First-principles data

Hf$_3$Ta$_4$C$_7$ [C2/m], neutral missing Ta atom (site 2 of 2), relative to the pure elements, supercell of 42 atoms
functional: TM
remark: doubtful: it includes the strain energy of another functional's geometry
E$_f$: 4.92 eV

HfZrGe$_2$As$_2$ [P4mm], neutral Hf-on-Zr antisite defect, relative to the pure elements, supercell of 24 atoms
functional: DFT (PBEsol)
E$_f$: 0.29 eV

HfIn$_2$ [P4/mmm], neutral C interstitial defect, hafnium-rich, 24 atoms/cell
functional: MACE-MPA-0 (machine-learned potential)
E$_f$: 0.02 eV

SrCu$_2$Al$_3$ [Cmcm], neutral B interstitial defect, relative to the pure elements, supercell of 24 atoms
functional: DFT (PBEsol)
E$_f$: 1.56 eV

K$_2$TaSnO$_6$ [Fm-3m], neutral Sn self-interstitial, relative to the pure elements, supercell of 30 atoms
functional: mBEEF
remark: doubtful: it includes the strain energy of another functional's geometry
E$_f$: 0.44 eV

KBr$_3$ [R-3m], neutral missing Br atom (4-fold site), bromine-rich, 32 atoms/cell
functional: vdW-DF-cx
remark: doubtful: it includes the strain energy of another functional's geometry
E$_f$: 1.34 eV

HfIrGa$_5$ [P4/mmm], neutral Ga-on-Ir antisite defect, relative to the pure elements, supercell of 28 atoms
functional: DFT (r2SCAN)
E$_f$: 3.04 eV

Mg4Ag3 [R-3], neutral Mg-on-Ag antisite, 28-atom cell, Ag-rich
functional: hybrid DFT (HSE06)
remark: doubtful: it includes the strain energy of another functional's geometry
E$_f$: 0.92 eV

WMo$_7$N$_4$ [Pmm2], neutral missing Mo atom (site 4 of 7), relative to the pure elements, supercell of 24 atoms
functional: DFT (PBEsol)
E$_f$: 1.51 eV

TaIr$_3$Al$_2$ [P4/mmm], neutral missing Ir atom (13-fold site), relative to the pure elements, supercell of 24 atoms
functional: hybrid DFT (HSE06)
remark: doubtful: it includes the strain energy of another functional's geometry
E$_f$: 3.28 eV

InGa$_6$P$_3$As$_4$ [R3m], neutral As-on-P antisite defect (site 2 of 3), relative to the pure elements, supercell of 42 atoms
functional: hybrid DFT (HSE06)
remark: doubtful: it includes the strain energy of another functional's geometry
E$_f$: 0.18 eV

CaHf2Ni9 [R-3m], neutral Hf vacancy, 36-atom cell, from the pure elements
functional: PET-OMat-S (machine-learned potential)
E$_f$: 2.83 eV

CaPt6B2 [P-31m], neutral Ca interstitial, 27-atom cell, from the pure elements
functional: hybrid DFT (HSE06)
remark: doubtful: it includes the strain energy of another functional's geometry
E$_f$: -2.61 eV

TiRuGe [Pnma], neutral missing Ru atom, relative to the pure elements, supercell of 24 atoms
functional: SOGGA
remark: doubtful: it includes the strain energy of another functional's geometry
E$_f$: 1.75 eV

Ca2AgIn5 [I4/mmm], neutral In-on-Ag antisite, 32-atom cell, from the pure elements
functional: DFT (r2SCAN)
E$_f$: -0.53 eV

ScAuIn [P-62m], neutral missing Au atom (next to 3 In and 6 Sc), relative to the pure elements, supercell of 27 atoms
functional: BEEF-vdW
remark: doubtful: it includes the strain energy of another functional's geometry
E$_f$: 1.85 eV

Sc$_2$Zn$_2$O$_5$ [R3m], neutral missing O atom (site 1 of 5), relative to the pure elements, supercell of 36 atoms
functional: DFT (r2SCAN)
E$_f$: 6.29 eV

SnSi$_2$Ge$_3$ [P-4m2], neutral missing Si atom (site 2 of 2), relative to the pure elements, supercell of 24 atoms
functional: SevenNet-l3i5 (machine-learned potential)
E$_f$: 0.82 eV

Ti$_5$Pd$_3$ [P4/mmm], neutral Pd-on-Ti antisite defect (site 2 of 3), titanium-rich, 32 atoms/cell
functional: r²SCAN+SOC
E$_f$: 1.48 eV

CMoN4Nb4 [P3m1], neutral vacant Nb site (Va_Nb) (site 1 of 4), 40-atom supercell, elemental reference states
functional: hybrid DFT (HSE06)
remark: doubtful: it includes the strain energy of another functional's geometry
E$_f$: 4.85 eV

BaAuIn$_3$ [I4mm], neutral Au self-interstitial, relative to the pure elements, supercell of 25 atoms
functional: hybrid DFT (HSE06)
remark: doubtful: it includes the strain energy of another functional's geometry
E$_f$: 0.67 eV

Ta2NbW5 [Pmm2], neutral W vacancy (site 2 of 3), 32-atom cell, from the pure elements
functional: DFT (r2SCAN)
E$_f$: 3.94 eV

SrAuZnGa2 [I-4m2], neutral Ga vacancy, 25-atom cell, from the pure elements
functional: r²SCAN+SOC
remark: doubtful: it includes the strain energy of another functional's geometry
E$_f$: 1.25 eV

V$_2$TaNbO$_8$ [Immm], neutral Ta-on-vanadium antisite defect, relative to the pure elements, supercell of 36 atoms
functional: r²SCAN+D3(BJ)
remark: doubtful: the run may have ended in a false, metastable or unconverged electronic or spin state
E$_f$: -1.17 eV

MnSnSe$_4$, neutral missing Se atom (next to 1 Mn and 2 Sn) in a sheet, relative to the pure elements, supercell of 36 atoms
functional: MACE-MPA-0 (machine-learned potential)
E$_f$: 0.82 eV

InGa$_3$Al$_2$As$_6$ [P1], neutral As self-interstitial, relative to the pure elements, supercell of 24 atoms
functional: hybrid DFT (HSE06)
remark: doubtful: it includes the strain energy of another functional's geometry
E$_f$: 3.47 eV

Ga$_4$Al$_4$Se$_7$S [P3m1], neutral missing Ga atom (site 4 of 4), relative to the pure elements, supercell of 48 atoms
functional: SevenNet-l3i5+D3(BJ) (machine-learned potential)
E$_f$: 1.35 eV

Sc$_2$C$_3$N$_6$ [C2/m], neutral missing N atom (site 1 of 3), relative to the pure elements, supercell of 33 atoms
functional: optB88-vdW
remark: doubtful: it includes the strain energy of another functional's geometry
E$_f$: 2.60 eV

BaIr$_2$Ga$_9$ [P6/mmm], neutral missing Ir atom, relative to the pure elements, supercell of 24 atoms
functional: MACE-MPA-0 (machine-learned potential)
E$_f$: 1.47 eV

Hf$_4$AuC$_2$S [P-6m2], neutral missing C atom, relative to the pure elements, supercell of 32 atoms
functional: DFT (r2SCAN)
remark: doubtful: it includes the strain energy of another functional's geometry
E$_f$: 3.21 eV

ZrTiAs$_2$Te$_2$ [Imm2], neutral missing Ti atom, relative to the pure elements, supercell of 30 atoms
functional: DFT (PBEsol)
E$_f$: 4.15 eV

Cd4HgS4Se [Cm], neutral S vacancy (site 2 of 4), 30-atom cell, from the pure elements
functional: DFT (PBEsol)
E$_f$: 2.75 eV